First-principles data

When cyclo[CH2CH2CH2CHCHCH]* → chd* + H* on Mo(111) (chd: 1,3-cyclohexadiene) is calculated with harmonic transition-state theory on r2SCAN+rVV10//rev-vdW-DF2 (remark: the same calculation in rev-vdW-DF2 missed its lab check on barriers), the lg(k_fwd/s⁻¹) at 200 °C is 11.9, the lg(k_fwd/s⁻¹) at 300 °C is 12.2, the lg(k_fwd/s⁻¹) at 400 °C is 12.3 and the base-10 logarithm of the per-site reverse rate constant in s⁻¹ at 300 °C and unit coverages is 6.7.